{"formula": "Ta2NbW5", "sg": "No. 10", "case": "Hf_Ta (next to 2 Nb, 2 Ta and 4 W), 12.5% Hf substitution", "xc": "HSE06", "density of states within about 0.4 eV of the Fermi level [states/eV per atom]": 0.513}
{"formula": "Nb2Al", "sg": "No. 140", "case": "neutral V_Al, calculated in a cell of 24 atoms", "xc": "r2SCAN", "density of states within about 0.4 eV of the Fermi level [states/eV per atom]": 0.767}
{"formula": "Li2BaSiTe4", "sg": "No. 121", "case": "neutral Si_Li, 32-atom supercell, referenced to the pure elements", "xc": "vdW-DF-cx", "remark": "doubtful: it includes the strain energy of another functional's geometry", "defect formation energy [eV]": 3.50}
{"formula": "CoPdPt2Cu10", "sg": "No. 6", "xc": "BLYP", "remark": "doubtful: it includes the strain energy of another functional's geometry", "energy of formation [eV per atom]": 0.06}
{"formula": "In2S2Se", "sg": "No. 109", "case": "Po_S, 1 out of 16", "xc": "TM", "remark": "doubtful: it includes the strain energy of another functional's geometry", "substitution energy [eV]": 0.96}
{"formula": "AuSn2Sb", "sg": "No. 166", "xc": "PET-OMat-S (machine-learned potential)", "elastic constant C44 [GPa]": 41.77, "Poisson's ratio (Hill average)": 0.299, "longitudinal speed of sound in a polycrystal [km/s]": 3.215, "transverse speed of sound in a polycrystal [km/s]": 1.722, "elastic Debye temperature [K]": 192.0}
{"formula": "Sr2Au3Ga6", "sg": "No. 157", "case": "neutral Ga_i, 33-atom supercell, referenced to the pure elements", "xc": "r2SCAN+SOC", "remark": "doubtful: it includes the strain energy of another functional's geometry", "defect formation energy [eV]": 0.94}
{"formula": "CoZnSb", "sg": "No. 216", "case": "Pb_Sb, 1 out of 8", "xc": "PET-MAD-S 1.6 (machine-learned potential)", "substitution energy [eV]": 1.01}
{"formula": "K2Na3LiNi2O4", "sg": "No. 21", "xc": "LDA+U", "remark": "doubtful: it includes the strain energy of another functional's geometry", "energy of mixing from KNa2NiO2 and KLi2NiO2 in the I4/mmm structure [meV/atom]": -123.1}
{"formula": "Ba8Pd4Te3S", "sg": "No. 12", "xc": "PBEsol", "mean electron mass [electron masses]": 0.51}
{"formula": "InGa4Al3N8", "sg": "No. 156", "xc": "r2SCAN", "lattice constant a [Å]": 3.196, "lattice constant c [Å]": 20.86}
{"formula": "Ti5Ni3", "sg": "P4/mmm", "xc": "HSE06", "theoretical band gap [eV]": 0.00}